## reaction of SiH3-Cl with aqueous H3O⁺ that breaks the Si-Cl bond by acid hydrolysis, microsolvated by 3 extra waters, 1 mol/L etchant, associative route
DLPNO-CCSD(T)/CBS//B3LYP-D4 plus ωB97M-V/SMD solvation results
remark: this method missed its lab check; probably too high, as the hydronium must stay beside the bond
activation free energy at 25 °C (largest rise from the reactants or any earlier minimum): 73.0 kJ/mol
log10 of the per-bond transition state theory rate in s⁻¹ at 25 °C in 1 M etchant: 0.0